| Formula | Case | Method | Remark | Result |
|---|---|---|---|---|
| Mo/o-Hf0.5Zr0.5O2/Mo stack in short circuit ((001)-oriented Pca2_1 film, (110)-oriented metal) | 8 cation planes thick, ordered alloy, bcc Mo strained to fit the film, abrupt single-domain model, polarization counted from cubic fluorite, with 1 O added for each outermost cation at its top interface, at the top electrode | PBEsol with a finer k-mesh on r²SCAN+rVV10 geometries | the same calculation in r2SCAN+rVV10 missed its lab check; includes any change in the interface's bonding | change in electron Schottky barrier height on polarization reversal (P away from minus toward the electrode) 0.27 eV |
| Hf/o-HfO2/Hf stack in short circuit ((001)-oriented Pca2_1 film, (0001)-oriented metal) | abrupt-interface single-domain slab with 8 cation planes, film lattice imposed in plane on hcp Hf, zero of polarization at cubic fluorite | r²SCAN+rVV10 | this method missed its lab check; the electrode is strained by up to 5.6%; includes any change in the interface's bonding | change in electron Schottky barrier height on polarization reversal (P away from minus toward the electrode) -0.43 eV; thick-film-scaled ΔΦ_B for electrons (P away from electrode − P toward electrode) -0.39 eV; effective screening length -0.031 angstrom |
| Pt(111)/wz-Al0.67Sc0.33N(0001)/Pt(111) heterostructure under short-circuit conditions | 8 cation planes thick, ordered alloy with zigzag chains of the rarer cation, fcc Pt strained to fit the film, abrupt single-domain model, with Al in place of all the outermost cations at its top interface, at the top electrode | PBEsol with a finer k-mesh on r²SCAN+rVV10 geometries | the same calculation in r2SCAN+rVV10 missed its lab check; includes any change in the interface's bonding | change in electron Schottky barrier height on polarization reversal (P away from minus toward the electrode) 0.04 eV |
| Ir/o-HfO2/Ir stack in short circuit ((001)-oriented Pca2_1 film, (111)-oriented metal) | 8 cation layers thick, fcc Ir strained to match the film, abrupt interfaces, single domain, polarization referenced to cubic fluorite | LDA on r²SCAN+rVV10 geometries | the same calculation in r2SCAN+rVV10 missed its lab check; the electrode is strained by up to 6.4%; includes any change in the interface's bonding | change in electron Schottky barrier height on polarization reversal (P away from minus toward the electrode) -0.04 eV |
| Mo(110)/wz-Al0.67Sc0.33N(0001)/Mo(110) heterostructure under short-circuit conditions | 8 cation layers, cation-ordered alloy with the minority species in zigzag chains, body-centered cubic Mo strained into lattice match with the film, sharp-interface monodomain model | r²SCAN+rVV10 | this method missed its lab check; includes any change in the interface's bonding | change in electron Schottky barrier height on polarization reversal (P away from minus toward the electrode) -0.37 eV; thick-film-scaled ΔΦ_B for electrons (P away from electrode − P toward electrode) -0.36 eV; effective screening length -0.015 angstrom |
| short-circuited IrAl/PbTiO3/IrAl (001) heterostructure with Ir-terminated IrAl and with PbTiO3 in the tetragonal P4mm phase | film: 17 cation layers, termination: PbO, electrodes: IrAl (CsCl prototype) strained to the film, model: abrupt single-domain | PBEsol with a finer k-mesh on r²SCAN+rVV10 geometries | the same calculation in r2SCAN+rVV10 missed its lab check; the electrode is strained by up to 8.3%; sensitive to the k-mesh; includes any change in the interface's bonding | change in electron Schottky barrier height on polarization reversal (P away from minus toward the electrode) -0.04 eV |
| Ru/o-Hf0.5Zr0.5O2/Ru stack in short circuit ((111)-oriented Pca2_1 film, (0001)-oriented metal) | 6 cation planes thick, ordered alloy, hcp Ru strained to fit the film, abrupt single-domain model, polarization counted from cubic fluorite, with La in place of all the outermost cations and 1/2 O removed for each outermost cation at its top interface, at the bottom electrode | PBEsol with a finer k-mesh on r²SCAN+rVV10 geometries | the same calculation in r2SCAN+rVV10 missed its lab check; includes any change in the interface's bonding | change in electron Schottky barrier height on polarization reversal (P away from minus toward the electrode) -0.18 eV |
| a shorted capacitor of polar (Pca21) Hf0.5Zr0.5O2 (001) between Ti-ended TiN(111) electrodes | 8 cation planes thick, ordered alloy, rock-salt TiN strained to fit the film, abrupt single-domain model, polarization counted from cubic fluorite, with 1/2 O removed for each outermost cation at its top interface, at the bottom electrode | RPBE on r²SCAN+rVV10 geometries | the same calculation in r2SCAN+rVV10 missed its lab check; includes any change in the interface's bonding | change in electron Schottky barrier height on polarization reversal (P away from minus toward the electrode) 0.30 eV |
| short-circuited MoN/wz-GaN/MoN heterostructure (N-terminated electrodes, all layers (0001)-oriented) | single-domain film of 8 cation layers, abrupt interfaces, NiAs-type MoN coherently strained to the film | RPBE on r²SCAN+rVV10 geometries | the same calculation in r2SCAN+rVV10 missed its lab check; an electrode reconstructed; carriers spilled into the film in r2SCAN+rVV10, so barriers and fields reflect a pinned band edge, not the interface; includes any change in the interface's bonding | change in electron Schottky barrier height on polarization reversal (P away from minus toward the electrode) -2.21 eV |
| orthorhombic (Pca2_1) Hf0.5Zr0.5O2(001) ferroelectric capacitor with Ti-terminated TiB2(0001) electrodes at zero bias | ferroelectric: ordered alloy, 8 cation layers, single domain, electrodes: AlB2-type TiB2 strained to the ferroelectric, interfaces: abrupt, polarization reference: cubic fluorite | PBEsol with a finer k-mesh on r²SCAN+rVV10 geometries | the same calculation in r2SCAN+rVV10 missed its lab check; a band edge is near the Fermi level in r2SCAN+rVV10, so carriers may spill into the film; includes any change in the interface's bonding | change in electron Schottky barrier height on polarization reversal (P away from minus toward the electrode) 0.47 eV |
| short-circuited CoAl/KNbO3/CoAl (001) heterostructure with Co-terminated CoAl and with KNbO3 in the tetragonal P4mm phase | film: 17 cation layers, termination: KO, electrodes: CoAl (CsCl prototype) strained to the film, model: abrupt single-domain | PBEsol with a finer k-mesh on r²SCAN+rVV10 geometries | the same calculation in r2SCAN+rVV10 missed its lab check; sensitive to spin; carriers spilled into the film in r2SCAN+rVV10, so barriers and fields reflect a pinned band edge, not the interface; includes any change in the interface's bonding | change in electron Schottky barrier height on polarization reversal (P away from minus toward the electrode) 0.57 eV |
| SrIrO3(001)/wz-AlN(0001)/SrIrO3(001) heterostructure in short circuit with IrO2 electrode termination at both interfaces | 8 cation planes thick, cubic perovskite SrIrO3 strained to fit the film, single domain | PBEsol with a finer k-mesh on r²SCAN+rVV10 geometries | the same calculation in r2SCAN+rVV10 missed its lab check; an electrode reconstructed; an interface reacted; includes any change in the interface's bonding | change in electron Schottky barrier height on polarization reversal (P away from minus toward the electrode) 0.45 eV |
| Al(001)/wz-Al0.67Sc0.33N(0001)/Al(001) heterostructure under short-circuit conditions | MFM stack with abrupt interfaces, single-domain FE of 8 cation layers, lower-fraction cation in ordered zigzag chains, FCC aluminum strained to the FE lattice | TASK on r²SCAN+rVV10 geometries | the same calculation in r2SCAN+rVV10 missed its lab check; an electrode reconstructed; includes any change in the interface's bonding | change in electron Schottky barrier height on polarization reversal (P away from minus toward the electrode) -0.80 eV |
| a shorted capacitor of tetragonal (P4mm) KNbO3 (001) between RuO2-ended SrRuO3(001) electrodes | 17 cation planes thick, ending in KO, cubic perovskite SrRuO3 strained to fit the film, abrupt single-domain model | spin-polarized r²SCAN+rVV10 on geometries relaxed without spin | the same calculation in r2SCAN+rVV10 missed its lab check; sensitive to spin; includes any change in the interface's bonding | change in electron Schottky barrier height on polarization reversal (P away from minus toward the electrode) 0.83 eV |
| slab of Pca2_1 Hf0.5Zr0.5O2(111) in contact on both sides with the (111) surface of short-circuited palladium electrodes | ferroelectric: ordered alloy, 6 cation layers, single domain, electrodes: FCC Pd strained to the ferroelectric, interfaces: abrupt, polarization reference: cubic fluorite | spin-polarized r²SCAN+rVV10 on geometries relaxed without spin | the same calculation in r2SCAN+rVV10 missed its lab check; includes any change in the interface's bonding | change in electron Schottky barrier height on polarization reversal (P away from minus toward the electrode) 0.17 eV |
| short-circuited CoAl/PbTiO3/CoAl (001) heterostructure with Co-terminated CoAl and with PbTiO3 in the tetragonal P4mm phase | film: 17 cation layers, termination: PbO, electrodes: CoAl (CsCl prototype) strained to the film, model: abrupt single-domain | PBEsol with a finer k-mesh on r²SCAN+rVV10 geometries | the same calculation in r2SCAN+rVV10 missed its lab check; sensitive to spin; carriers spilled into the film in r2SCAN+rVV10, so barriers and fields reflect a pinned band edge, not the interface; includes any change in the interface's bonding | change in electron Schottky barrier height on polarization reversal (P away from minus toward the electrode) 0.66 eV |
| (0001)-oriented wurtzite Al0.67Sc0.33N between short-circuited aluminum-terminated RuAl(001) electrodes | single-domain ordered alloy film of 8 cation planes, less abundant cation in zigzag chains, atomically sharp contacts to CsCl-type RuAl strained to the film | TASK on r²SCAN+rVV10 geometries | the same calculation in r2SCAN+rVV10 missed its lab check; the electrode is strained by up to 5.5%; includes any change in the interface's bonding | change in electron Schottky barrier height on polarization reversal (P away from minus toward the electrode) -0.05 eV |
| a shorted capacitor of tetragonal (P4mm) KNbO3 (001) between Ru-ended RuAl(001) electrodes | 17 cation planes thick, ending in NbO2, CsCl-type RuAl strained to fit the film, abrupt single-domain model | RPBE on r²SCAN+rVV10 geometries | the same calculation in r2SCAN+rVV10 missed its lab check; the electrode is strained by up to 5.8%; sensitive to the k-mesh; carriers spilled into the film in r2SCAN+rVV10, so barriers and fields reflect a pinned band edge, not the interface; includes any change in the interface's bonding | change in electron Schottky barrier height on polarization reversal (P away from minus toward the electrode) 0.77 eV |
| short-circuited SrMoO3/BaTiO3/SrMoO3 (001) capacitor with a tetragonal P4mm film and MoO2-terminated electrodes | 17 cation layers, BaO-terminated, cubic perovskite SrMoO3 strained to match the film, abrupt interfaces, single domain | PBEsol with a finer k-mesh on r²SCAN+rVV10 geometries | the same calculation in r2SCAN+rVV10 missed its lab check; carriers spilled into the film in r2SCAN+rVV10, so barriers and fields reflect a pinned band edge, not the interface; includes any change in the interface's bonding | change in electron Schottky barrier height on polarization reversal (P away from minus toward the electrode) 0.44 eV |
| orthorhombic (Pca2_1) ZrO2(001) ferroelectric capacitor with W-terminated WN(0001) electrodes at zero bias | MFM stack with abrupt interfaces, single-domain FE of 8 cation layers, NiAs-type WN strained to the FE lattice, P counted from nonpolar cubic fluorite | LDA on r²SCAN+rVV10 geometries | the same calculation in r2SCAN+rVV10 missed its lab check; the electrode is strained by up to 6.8%; includes any change in the interface's bonding | change in electron Schottky barrier height on polarization reversal (P away from minus toward the electrode) 0.03 eV |
| Pca2_1 HfO2(001) ferroelectric capacitor with RhAl(110) top and bottom electrodes in short circuit | MFM stack with abrupt interfaces, single-domain FE of 8 cation layers, CsCl-type RhAl strained to the FE lattice, P counted from nonpolar cubic fluorite | RPBE on r²SCAN+rVV10 geometries | the same calculation in r2SCAN+rVV10 missed its lab check; includes any change in the interface's bonding | change in electron Schottky barrier height on polarization reversal (P away from minus toward the electrode) -0.36 eV |
| (0001)-oriented wurtzite GaN between short-circuited nitrogen-terminated TaN(111) electrodes | 8-cation-layer monodomain film, abrupt interfaces, NaCl-type TaN strained to match | LDA on r²SCAN+rVV10 geometries | the same calculation in r2SCAN+rVV10 missed its lab check; an electrode reconstructed; includes any change in the interface's bonding | change in electron Schottky barrier height on polarization reversal (P away from minus toward the electrode) 0.29 eV |
| tetragonal (P4mm) PbTiO3(001) sandwiched between short-circuited Pt(001) electrodes | 17 cation planes thick, ending in TiO2, fcc Pt strained to fit the film, abrupt single-domain model, with Sn in place of all the outermost cations at its top interface, at the bottom electrode | r²SCAN+rVV10 | this method missed its lab check; carriers spilled into the film in r2SCAN+rVV10, so barriers and fields reflect a pinned band edge, not the interface; includes any change in the interface's bonding | change in electron Schottky barrier height on polarization reversal (P away from minus toward the electrode) 0.71 eV; thick-film-scaled ΔΦ_B for electrons (P away from electrode − P toward electrode) 0.66 eV; effective screening length 0.032 angstrom |
| tetragonal (P4mm) KNbO3(001) sandwiched between short-circuited Al(001) electrodes | 16 cation planes thick, ending in NbO2 below and KO above, fcc Al strained to fit the film, abrupt single-domain model, at the top electrode | spin-polarized r²SCAN+rVV10 on geometries relaxed without spin | the same calculation in r2SCAN+rVV10 missed its lab check; an electrode reconstructed; sensitive to the k-mesh; carriers spilled into the film in r2SCAN+rVV10, so barriers and fields reflect a pinned band edge, not the interface; includes any change in the interface's bonding | change in electron Schottky barrier height on polarization reversal (P away from minus toward the electrode) 0.29 eV |